1. SiO₂(101̄0) face of α-quartz with a vicinal silanol density of 7.6 per nm², reaction O-H* + WF6 → O-WF5* + HF (first ligand exchange), 1.31 nm² cell: rev-vdW-DF2//r2SCAN+rVV10 (remark: r2SCAN+rVV10 missed its lab check on barriers) barrier height referenced to the adsorbed state 0.68 eV, apparent activation energy (TS relative to the separated reactants) 0.44 eV, reverse activation barrier measured from the adsorbed final state 0.08 eV, maximum uphill energy along the full pathway through desorption, from any state to any later one 0.68 eV
2. H-terminated Ge(111) (one H per surface Ge atom), etch step (*Ge)Si(OH)3 + HF(g) → *GeH + SiF(OH)3(g) (HF breaking the last Si-Ge back bond), 1.25 nm² cell: RPBE//r2SCAN+rVV10 (remark: r2SCAN+rVV10 missed its lab check on barriers) E_act (adsorbed reactants → TS) 1.60 eV, E(TS) − E(separated reactants) 1.35 eV, E(TS) − E(adsorbed products) 2.49 eV